Calculated properties

* C<sub>16</sub>H<sub>4</sub>Br<sub>4</sub>N<sub>4</sub> (P-1, triclinic): HSEsol (remark: doubtful) hole effective mass (harmonic mean over directions) 1.020 m_0
* Cu<sub>2</sub>BaO<sub>2</sub> (I4<sub>1</sub>/amd, tetragonal), (001) plane strained biaxially by +2%: rigid-ion Morse (force field) (remark: doubtful: it relaxed to a cell whose proportions differ from the given one's by over 8%) elastic strain energy 2.913 meV atom⁻¹, mean in-plane stress σ<sub>∥</sub> (positive = tensile) 1.383 GPa
* CaMgSb (I4/mmm): PET-OMat-S (machine-learned potential) cell volume per atom 27 Å3/atom
* TiAg<sub>2</sub>N<sub>2</sub> (P-3m1, trigonal): HSE06 cell volume per atom 12 Å3/atom
* Fe3CoPd2Ni6 (P4mm): r²SCAN total magnetic moment per atom 1.3 Bohr magnetons per atom
* COSe (R3m, rhombohedral), using the COS cell parameters: vdW-DF2 single-crystal elastic constant C33 73.66 GPa, single-crystal elastic constant C44 3.79 GPa, VRH Poisson's ratio 0.310
* SnO, sheet: PBEsol electron affinity χ 2.5 eV
* Sc4RhCo2Hg (R-3m), -1.2% biaxial strain in the (0001) plane: r²SCAN (remark: doubtful) cell volume per atom 17 Å3/atom
* InC<sub>12</sub>, ultrathin sheet: r2SCAN+rVV10 (remark: doubtful: it includes the strain energy of another functional's geometry) E<sub>form</sub> 0.1 eV/atom
* Mo3WTe8 (Imm2), +1.5% biaxial strain in the (010) plane: r2SCAN+rVV10 hole effective mass (harmonic mean over directions) 1.202 m_0, elastic strain energy 5.258 meV atom⁻¹, mean in-plane stress σ<sub>∥</sub> (positive = tensile) 2.220 GPa
* alpha-TeO<sub>2</sub>, -2% strain applied along the [001] axis: TM elastic strain energy 2.279 meV atom⁻¹, uniaxial tensile stress (negative in compression) -2.387 GPa
* Pb<sub>4</sub>H<sub>6</sub>Cl<sub>10</sub>Si<sub>4</sub> (P-1, triclinic), pressurized to 4.5 GPa: rVV10 cell volume per atom 20 Å3/atom
* Au2HgSnSSe3 (Cm): PET-OMAD-S (machine-learned potential) frequency of the lowest Γ-point optical mode (negative values denote imaginary frequencies) 28.00 cm⁻¹
* ZrAg<sub>2</sub>MgSe<sub>4</sub> (I-4, tetragonal), +3.6% (001) biaxial strain, out-of-plane dimension fixed: CHGNet 0.3.0+D3(BJ) (machine-learned potential) elastic strain energy 18.71 meV atom⁻¹, mean in-plane stress σ<sub>∥</sub> (positive = tensile) 3.056 GPa
* YRuH6 (C2/m): r²SCAN density of states within about 0.2 eV of the Fermi energy 0.286 states/eV per atom
* Al<sub>2</sub>YLaO<sub>6</sub> (R32, rhombohedral): PBEsol hole effective mass (harmonic mean over directions) 0.992 m_0
* ZrPtSe<sub>3</sub>Te (Pm, monoclinic): MACE-MPA-0 (machine-learned potential) (remark: doubtful: it includes the strain energy of another functional's geometry) E<sub>form</sub> -0.7 eV/atom
* InNi<sub>2</sub>Pd (I-4m2, tetragonal): PBEsol+DMFT largest persistent d-electron local moment in the paramagnet 0.367 μB, maximum equal-time d-shell moment 1.019 μB, QP mass enhancement 2.137
* CoTiSr<sub>4</sub>O<sub>8</sub> (Cmmm, orthorhombic): r²SCAN total magnetic moment per atom 0.1 Bohr magnetons per atom
* BiZnSbO (P4/nmm): r²SCAN calculated VBM–CBM gap 0.0 eV
* PdHfSb (P-62m, hexagonal), (0001) plane strained biaxially by +0.5%: CHGNet 0.3.0 (machine-learned potential) elastic strain energy 0.187 meV atom⁻¹, mean in-plane stress σ<sub>∥</sub> (positive = tensile) 0.239 GPa
* TiNb2MoO6 (R3), on the lattice of TiV2MoO6: PBEsol total magnetic moment per atom 0.2 Bohr magnetons per atom
* Hg<sub>2</sub>PoTe (P4/mmm, tetragonal): HSE12 (remark: without LO-TO splitting) highest-frequency Γ mode without LO–TO splitting 102 cm⁻¹
* Bi<sub>3</sub>NaCs (Fmmm, orthorhombic): PET-OMAD-S (machine-learned potential) cell volume per atom 41 Å3/atom